Task: estimate the HSE06@PBE result for a sheet of PbS (on the lattice of SnS).
Answer: electron affinity χ 2.9 eV

Task: estimate the LDA result for L10 NiCu in P4/mmm, #123 (under biaxial strain of +4.5% in the (100) plane) (remark: without LO-TO splitting).
Answer: highest-frequency Γ mode without LO–TO splitting 253 cm⁻¹

Q: What does r2SCAN give for monoclinic ordered Hf0.25Ti0.75Si in Pm, #6?
A: The cell volume per atom is 15 Å³ per atom.

Q: What does PBEsol give for Bi2ScAlO6 in C2/m?
A: The cell volume per atom is 12 Å³ per atom.

Task: estimate the PBE result for Cs2TlGaBr3F3 in R3m.
Answer: cell volume per atom 29 Å³ per atom

Q: What does PBE give for rhombohedral Ni-Cu-Sn compound Ni3Cu3Sn2 in R-3m, #166?
A: The cell volume per atom is 14 Å³ per atom.

Task: estimate the PBE result for tetragonal chromium manganese zinc carbide (Cr3Mn3Zn2C2) in P4mm, #99.
Answer: cell volume per atom 12 Å³ per atom

Q: What does PBEsol give for monoclinic Zr-Nb-Ni compound ZrNbNi2 in Pm, #6?
A: The formation energy from the elements is -0.3 eV/atom.